Calculated properties

According to r2SCAN+rVV10, Cd1 P1 Sb1 Sn1 (space group Cc, no. 9) has a compression modulus of 55 GPa.